Simulation summary

HSE06 ΔSCF on r2SCAN geometries run on InGaZnO4 (P2/m), W on In's site next to interstitial O, Ga and Zn ordered in rows, charge +3, on the In site with 6 O at 2.17 to 2.23 Å and the O site with 1 Ga at 1.94 Å and 3 In at 2.21 to 2.23 Å, atom: In with 7 O at 2.13 to 2.63 Å, 3.4 Å from the defect (remark: such values missed their lab check, which had only other elements) finished: In 3d XPS chemical shift vs. the equivalent site in the defect-free crystal = 1.14 eV, In 3d core-level binding energy shift relative to the average over In sites in the perfect crystal = 1.12 eV
r2SCAN+rVV10 run on polar o-ZrO₂ with 6.25% of the cations replaced by Y, placed by filling adjacent cation planes normal to its b axis in turn, and 1.56% of the O sites vacant for compensation, unstrained Zr₃₀Y₂O₆₃ supercell finished: crystal density = 5.943 g/cc, effective polar-mode frequency = 295 1/cm